DFT results

| compound | symmetry | case | method | dNN(Sn–As) at q = 0 [Å] | off-centre displacement of the Sn atom at charge 0 [Å] |
|---|---|---|---|---|---|
| Al3InAs4 | P-43m, No. 215 | Sn dopant on an In site (Sn(In)), an ordered alloy | r2SCAN | 2.67 | 0.01 |